α-quartz SiO$_2$ (space group P3$_2$21, trigonal), Nb substitutional on Si, charge -1, spin 1, about C2 symmetry, nucleus: O with 1 Si at 1.58 Å and 1 Nb at 2.02 Å, 2.02 Å from the atom with the most spin, mean of 2 alike
functional: r²SCAN on HSE06 geometries
nuclear quadrupole coupling constant of ¹⁷O: -2.65 MHz
local spin population from Voronoi analysis: 0.109 electrons

monoclinic HfO2 (space group P21/c), N on O's site next to Si on Hf's site, charge 0, spin 1/2, on the O site with 4 Hf at a mean 2.20 Å, about C1 symmetry, nucleus: O with 3 Hf at 2.06 to 2.15 Å, 2.39 Å from the atom with the most spin
functional: r²SCAN on HSE06 geometries
remark: this charge is never the stable one
nuclear quadrupole coupling constant of ¹⁷O: -1.31 MHz
local spin population from Voronoi analysis: 0.158 electrons